DFT results

At the detailed balance with unit sticking on optB88-vdW//rev-vdW-DF2 level, H2 adspecies on the Si termination of tetragonal MoSi2(112) (remark: the same calculation in rev-vdW-DF2 missed its lab check on binding energies) shows a log10 k_des(200 °C) in s⁻¹ of 11.3, a log10 k_des(300 °C) in s⁻¹ of 11.3 and a log10 k_des(400 °C) in s⁻¹ of 11.3.
At the detailed balance with unit sticking on r2SCAN+rVV10//rev-vdW-DF2 level, Al(dmap)Cl2 adsorbed on Al/Ni-terminated NiAl(110) (dmap: 1-dimethylamino-2-propoxide) (remark: the same calculation in rev-vdW-DF2 missed its lab check on binding energies; an adsorbate has partly split) shows a log10 k_des(200 °C) in s⁻¹ of -1.2, a log10 k_des(300 °C) in s⁻¹ of 2.1 and a log10 k_des(400 °C) in s⁻¹ of 4.4.